Q: What does HSE06 give for $\mathrm{Li_{Sr}}$ in Sr$_{2}$GaNbO$_{6}$ (I4/m)?
A: The (+/-) CTL above the VBM is 0.63 eV and the (+/-) CTL below the CBM is 4.33 eV.

Q: What does r2SCAN give for $\mathrm{N_{i}}$-$\mathrm{F_{O}}$ in m-HfO$_{2}$ (remark: F_O–N_i(-2) can rearrange into a lower defect; F_O–N_i can rearrange into a lower defect; at or just beyond a band edge in HSE06)?
A: The (2-/4-) CTL above the VBM is 4.97 eV.